Computed values

Q: What does rVV10 give for a 2D slab of lutetium oxide bromide (parallel-stacked bilayer, Br on top of Br)?
A: The electron affinity (EA) is 3.53 eV.

Q: What does HSE give for HfZrNi2Au2Si4 (space group #115) (superlattice period 1 + 1)?
A: The density of states within about 0.4 eV of the Fermi energy is 0.264 states/eV per atom.

Task: estimate the SCAN result for VMoWSi3C6 (space group #156) (superlattice period 2 + 2).
Answer: density of states within about 0.4 eV of the Fermi energy 0.402 states/eV per atom

Q: What does AM05 give for ordered Cr4In0.5Ga0.5 (space group #83) (superlattice period 1 + 1) (remark: not the ground state; doubtful)?
A: The density of states within about 0.4 eV of the Fermi energy is 0.754 states/eV per atom.

Task: estimate the GGA-PBEsol result for Fe2KSe2 (space group #139).
Answer: density of states within about 0.4 eV of the Fermi energy 0.635 states/eV per atom, spin polarization P close to the Fermi level 19.46 % and maximum site-projected spin moment 2.716 Bohr magnetons

Q: What does PET-OMat-S (machine-learned potential) give for Nb2NiPt (space group Pmm2) (3 + 3 superlattice)?
A: The atomic volume is 15.6 A^3/atom.

Q: What does r²SCAN give for SrCaMgGa7 (space group #115) (superlattice period 2 + 2)?
A: The density is 5.114 g/cm^3, the mean distance to the closest neighbouring atom is 2.712 angstrom, the unit-cell parameter a is 4.344 angstrom, the unit-cell edge length c is 22.02 angstrom, the average distance from Sr to its 16 nearest neighbors is 3.425 angstrom and the average distance from Ca to its 16 nearest neighbors is 3.397 angstrom.

Measurements on Mg2C3 (Pnnm) find a formation enthalpy of 79.5 kJ/mol (298 K).
Task: estimate the LDA result for Mg2C3 (space group C2/m) (remark: doubtful: it includes the strain energy of another functional's geometry).
Answer: formation energy per atom 0.20 eV/atom

Task: estimate the r²SCAN result for Ti2Fe2Ir2AlGa (space group #115) (superlattice period 2 + 2).
Answer: theoretical bandgap energy 0.39 eV

Q: What does vdW-DF3-opt1 give for Cu3In (space group I4/mmm)?
A: The atomic volume is 13.7 A^3/atom.

Q: What does HSE06+D3(BJ) give for ordered Ta0.5Nb0.5S2 (space group #187) (superlattice period 1 + 1)?
A: The atomic volume is 17.9 A^3/atom.

Q: What does r²SCAN give for Ba2H2O2BrCl (space group #156) (superlattice period 1 + 1)?
A: The atomic volume is 22.8 A^3/atom.

Q: What does TASK give for HfFe2Al (space group #225)?
A: The magnetization M is 1.01 μB/atom.

Q: What does HSE give for MnVRh2 (space group #123) (superlattice period 2 + 2) (remark: not the ground state)?
A: The density of states within about 0.4 eV of the Fermi energy is 0.657 states/eV per atom, the spin polarization P close to the Fermi level is 9.46 % and the maximum site-projected spin moment is 4.079 Bohr magnetons.

Q: What does MS2 give for ScNi4Au (space group #216) (remark: doubtful: it includes the strain energy of another functional's geometry)?
A: The formation energy per atom is -0.38 eV/atom.

Task: estimate the HSE12 result for Cr2C (space group I4/mcm).
Answer: density of states within about 0.4 eV of the Fermi energy 0.449 states/eV per atom